Task: estimate the DFT-r2SCAN result for BaSrTi2O6 (Amm2) (at 6 GPa).
Answer: CBM effective mass 0.59 m_0

Q: What does revTPSS give for orthorhombic Pb3SnZr2O9 (Cmmm) (under 12 GPa) (remark: doubtful)?
A: The CBM effective mass is 0.28 m_0.

Q: What does DFT-r2SCAN give for tetragonal NaMnBi (P4/nmm) (+1.5% biaxial strain parallel to (110), zero out-of-plane strain) (remark: doubtful: the result may have an error that comes from the set-up or the analysis)?
A: The CBM effective mass is 0.12 m_0.

Q: What does DFT (LDA) give for monoclinic TaVS5 (P21/m)?
A: The CBM effective mass is 1.39 m_0.

Q: What does DFT-r2SCAN give for Cd4SSe2Te (Pm) (+2% biaxial strain in the (001) plane)?
A: The CBM effective mass is 0.10 m_0.

Q: What does DFT-PBEsol give for trigonal LaY2ScO6 (P3m1)?
A: The CBM effective mass is 1.32 m_0.

Task: estimate the DFT-PBEsol result for tetragonal ordered Hf0.5Zr0.5O2 (P-4m2).
Answer: CBM effective mass 0.88 m_0

Task: estimate the r2SCAN+rVV10 result for HfZr3O8 (P-4m2).
Answer: CBM effective mass 0.89 m_0

Task: estimate the GFN1-xTB (tight binding) result for SnSi11 (Cm) (-2.25% uniaxial strain along [001], other dimensions held) (remark: doubtful).
Answer: CBM effective mass 0.40 m_0

Q: What does DFT-PBEsol give for rhombohedral SrCaPt3O8 (R3m)?
A: The CBM effective mass is 1.61 m_0.

Q: What does PBE+D3 give for monoclinic Li2GaAlO4 (C2/m) ((001) in-plane biaxial strain of +2%)?
A: The CBM effective mass is 0.45 m_0.

Q: What does WC give for a 2D sheet of BiSb5Te9 (+2% uniaxial strain along the shortest lattice vector, other dimensions fixed)?
A: The CBM effective mass is 0.09 m_0.